{"compound": "Pd₂CuAl₃(11-20)", "space_group": "#164", "system": "film thickness 6.4 Å", "method": "EAM (force field)", "γ_surf [J/m^2]": 1.17}
{"compound": "NaNiO₂(010)", "space_group": "#14", "system": "film thickness 9.0 Å", "method": "r²SCAN+rVV10", "VBM depth below vacuum [eV]": 4.22}
{"compound": "TaRh₂(010)", "space_group": "#65", "system": "film thickness 17.9 Å", "method": "MVS", "workfunction [eV]": 4.70}
{"compound": "YSc₂In₃N₆", "space_group": "#47", "system": "silicon substitutional on nitrogen (Si_{N}) (next to 4 In and 2 Sc), 1-in-24 replacement", "method": "revPBE0", "total spin moment ms of the cell [μB]": 1, "largest atomic spin magnetic moment [μB]": 0.352}
{"compound": "cubic double perovskite Sr₂AlTaO₆", "system": "barium substitutional on strontium (Ba_{Sr}), 1-in-8 replacement", "method": "DFT (PBEsol)", "energy of substitution [eV]": 0.30}
{"compound": "CaOCl", "space_group": "#12", "method": "DFT-LDA", "remark": "doubtful", "me* [m_0]": 1.36}
{"compound": "TiNb5Mo6", "space_group": "Immm", "method": "PET-MAD-S 1.6 (machine-learned potential)", "lowest zone-center optical phonon frequency (negative if imaginary) [cm⁻¹]": 122.8}
{"compound": "SnGe₁₅", "space_group": "#160", "system": "neutral germanium monovacancy (V_{Ge}) (site 14 of 15), Sn-rich limit, 48-atom supercell", "method": "r2SCAN meta-GGA", "remark": "doubtful", "formation energy [eV]": 2.78}
{"compound": "NbRhPtPd", "space_group": "#119", "system": "iridium substitutional on rhodium (Ir_{Rh}), 11.1% Ir substitution", "method": "DFT (PBEsol)", "electronic DOS in a window of about ±0.4 eV centered on the Fermi energy [states/eV per atom]": 0.694}
{"compound": "InBiS₂", "system": "(100)-oriented film, ca. 12 Å thick, in the ordered crystal's own setting, outermost S sites occupied by O", "method": "r2SCAN meta-GGA", "electronic DOS in a window of about ±0.2 eV centered on the Fermi energy [states/eV per atom]": 0.140}
{"compound": "MnPd₂O₆", "space_group": "#162", "system": "neutral oxygen monovacancy (V_{O}), 27 atoms/cell", "method": "r2SCAN meta-GGA", "total spin moment ms of the cell [μB]": 9, "largest atomic spin magnetic moment [μB]": 2.913}
{"compound": "Ir₄P₃N₅", "space_group": "#1", "method": "N12", "enthalpy of formation [eV per atom]": 0.10}
{"compound": "CoNiCu", "space_group": "P4mm", "system": "(110) surface, 5.2 Å film", "method": "HSE06 hybrid DFT", "theoretical Eg [eV]": 0.00}
{"compound": "Sn7GeS2Se4Te2", "space_group": "I4mm", "method": "DFT-LDA", "remark": "doubtful: it includes the strain energy of another functional's geometry", "enthalpy of formation [eV per atom]": -0.39}
{"compound": "ZrRuPdGa(100)", "space_group": "#119", "system": "film thickness 6.3 Å", "method": "r2SCAN meta-GGA", "electronic DOS in a window of about ±0.2 eV centered on the Fermi energy [states/eV per atom]": 0.746}
{"compound": "YAsS4", "space_group": "P-1", "system": "sheet, 1 layer", "method": "r²SCAN+D3(BJ)", "enthalpy of formation [eV per atom]": -1.04}
{"compound": "Ge₄C(11-20)", "space_group": "#166", "system": "film thickness 3.7 Å", "method": "HSE06 hybrid DFT", "remark": "doubtful: it includes the strain energy of another functional's geometry", "γ_surf [J/m^2]": 0.63}
{"compound": "In₂Al₅P₄Sb₃", "space_group": "#8", "system": "neutral phosphorus monovacancy (V_{P}) (site 2 of 4), supercell size: 70 atoms, reference: pure elements", "method": "DFT-LDA", "remark": "doubtful: it includes the strain energy of another functional's geometry", "formation energy [eV]": 3.57}
{"compound": "Co₂AgS₄", "space_group": "#141", "method": "DFT (PBEsol)", "electronic DOS in a window of about ±0.4 eV centered on the Fermi energy [states/eV per atom]": 0.529}
{"compound": "YBiSe", "space_group": "#129", "method": "MACE-MPA-0 (machine-learned potential)", "C44 [GPa]": 17.16, "Poisson's ratio (Hill)": 0.310, "vL (polycrystal) [km s⁻¹]": 3.660, "isotropic aggregate VS [km s⁻¹]": 1.922, "ΘD (elastic) [K]": 212.1}
{"compound": "VSnPtSe6", "space_group": "Cm", "system": "sheet, 1 layer", "method": "HSE06+D3(BJ)", "remark": "doubtful: it includes the strain energy of another functional's geometry", "enthalpy of formation [eV per atom]": -0.39}
{"compound": "Mg2YPd", "space_group": "Cmcm", "system": "Au substituting for Pd, 1 in 6", "method": "BEEF-vdW", "energy of substitution [eV]": 0.15}
{"compound": "LaRuSbO6", "space_group": "P312", "system": "(11-20) surface, 7.9 Å film", "method": "r²SCAN+D3(BJ)", "largest atomic spin magnetic moment [μB]": 1.263}
{"compound": "Ba2Ti3Se8", "space_group": "C2/m", "method": "DFT (PBEsol)", "remark": "doubtful: the gap is so narrow that the bands may be inverted", "me* [m_0]": 0.57}